We ran PBEsol at r2SCAN's lattice on the (V_N–Si_N) defect complex in beta-N₄Si₃ (charge +2, C1 symmetry, atom: the defect's Si, with 1 N and 3 Si as neighbours) and found that its highest single-atom vibrational wavenumber with all other atoms frozen is 531 cm-1.